{"formula": "ScAl7N8", "sg": "Cm", "case": "B at an interstitial site, ordered phase of the alloy", "xc": "HSE06", "remark": "a lower state may be missing; the host's gap may be too narrow; this method missed its lab check", "transition level above valence band (+3/+2) [eV]": 2.49, "transition level below conduction band (+3/+2) [eV]": 2.89, "transition level above valence band (+2/+1) [eV]": 2.97, "transition level below conduction band (+2/+1) [eV]": 2.40, "transition level above valence band (+1/-1) [eV]": 4.44, "transition level below conduction band (+1/-1) [eV]": 0.94}
{"formula": "Nb2Al", "sg": "P42/mnm", "xc": "r2SCAN+rVV10//rev-vdW-DF2", "harmonic enthalpy of formation at 298 K [eV/atom]": -0.343}
{"formula": "hydroxylated MgO(111) (bridging OH coverage 13.1 nm⁻²)", "case": "reaction O-H* + MoO2Cl2 → O-MoO2Cl* + HCl (first ligand exchange), 0.91 nm² simulation cell", "xc": "transition-state theory on ωB97M-V//r2SCAN+rVV10", "remark": "r2SCAN+rVV10 missed its lab check on barriers", "log10 of the rate constant of crossing the barrier in s⁻¹ (from the adsorbed state, 100 °C)": 8.8, "log10 of the rate constant of crossing the barrier in s⁻¹ (from the adsorbed state, 200 °C)": 9.6, "log10 of the rate constant of crossing the barrier in s⁻¹ (from the adsorbed state, 300 °C)": 10.1, "log10 of the rate constant of crossing the barrier in s⁻¹ (from the adsorbed state, 400 °C)": 10.5}
{"formula": "Al at the Σ5 (210)[001] symmetric tilt grain boundary in fcc Rh", "case": "substituting for Rh 3.7 Å from the boundary plane, one solute atom per 0.81 nm²", "xc": "r2SCAN", "remark": "this method missed its lab check", "segregation energy from a substitutional site in bulk Rh (negative if bound) [eV]": -0.03}
{"formula": "α-cristobalite SiO2(101) with 4.9 single silanols per nm²", "case": "band of the O-H stretch of weakly hydrogen-bonded OH bonded to Si (2 modes per cell) at the reacting site before the step O-H* + Mo(NtBu)2(NMe2)2 → O-Mo(NtBu)2(NMe2)* + HNMe2, 1.6 nm² cell", "xc": "r2SCAN+rVV10", "remark": "such values missed their lab check in r2SCAN+rVV10", "harmonic wavenumber (intensity-weighted mean) [cm-1]": 3697, "harmonic wavenumber with D in place of H [cm-1]": 2693}
{"formula": "Si-N bond breaking by acid hydrolysis (H3O⁺, aqueous) in the Si(CH3)(NH2)2-NHSiH3 cluster model of SiCN", "case": "explicit solvation by 3 further H2O, 1 mol dm⁻³ etchant, by an associative mechanism", "xc": "ωB97M-V/SMD//B3LYP-D4", "remark": "this method missed its lab check; in ωB97M-V/SMD it lies below a neighboring minimum, so is no barrier from that side", "Gibbs energy of the second transition state relative to the separated reactants (H transfer, 25 °C) [kJ/mol]": -7.7}
{"formula": "amorphous In-Ga-Zn-O (In:Ga:Zn = 1:1:4)", "case": "O atom (of a hydroxyl; neighbours Ga at 1.89 Å (which has 4 O), Zn at 2.05 Å (3 O), Zn at 2.26 Å (5 O); H at 0.976 Å; 0.98 Å from the defect) at interstitial H (charge -1; as a hydroxyl; nearest metals Zn at 2.4 Å, Zn at 2.5 Å, Ga at 2.5 Å, Ga at 2.8 Å and In at 3.2 Å)", "xc": "HSE06 on r2SCAN geometries", "remark": "such values missed their lab check; a learned potential made the glass; it may ionize in a larger cell; metals trap two of the electrons, and in HSE06 such forms are almost never as stable as charge +1; includes a lasting rearrangement of the glass", "quadrupole coupling C_Q of ¹⁷O [MHz]": -5.34, "field-gradient asymmetry η": 0.45}
{"formula": "gas-phase dissociative electron attachment e⁻ + PH2Ph → PH2⁻ + Ph", "xc": "PBE0-D3(BJ)//ωB97X-D3(BJ)", "remark": "not checked against measurements", "thermochemical threshold energy at 0 K [eV]": 2.27}
{"formula": "gas-phase dissociative electron attachment e⁻ + n-C3F7OCF=CF2 → CF3CF2CFOCFCF2⁻ + F", "case": "parent molecule: perfluoro(propyl vinyl ether)", "xc": "PBE0-D3(BJ)//ωB97X-D3(BJ)", "remark": "not checked against measurements", "thermochemical threshold energy at 0 K [eV]": 2.81}
{"formula": "one Rh atom on free-standing monolayer 1H-MoSe2 with a vacancy of one Mo and three of its Se neighbours (cut from the upper face)", "xc": "rev-vdW-DF2 on r2SCAN+rVV10 geometries", "remark": "the same calculation in r2SCAN+rVV10 missed its lab check", "binding energy (at its deepest site, against the free atom, positive if bound) [eV]": 6.73, "energy relative to the free atom (at the transition state for passing through) [eV]": -5.88, "energy relative to an adatom on the pristine sheet (at its deepest site) [eV]": -3.73, "energy relative to an adatom on the pristine sheet (at the transition state for passing through) [eV]": -2.87}
{"formula": "1L MoS2, adsorbed fluorine at an areal density of 5.7 atoms/nm²", "case": "reaction HF(g) → F(surface) + 1/2 H2(g), in-plane supercell area: 1.40 nm2", "xc": "RPBE//r2SCAN+rVV10", "remark": "not checked against measurements; a rebuilt layer, which a real surface needn't reach; its electronic state is in doubt", "mean reaction energy (from zero up to this coverage) [eV]": 1.04}
{"formula": "free-standing wurtzite (P6_3mc) ZnO(11-20) slab with 10 cation layers", "case": "3 H2O(ads) per side per cell, cell area 29 Å²", "xc": "PBEsol on r2SCAN+rVV10 geometries", "remark": "not checked against measurements; some molecules are loosely bound and turn easily; sensitive to the arrangement of H", "magnitude of the difference between its faces' vacuum levels [eV]": 0.01}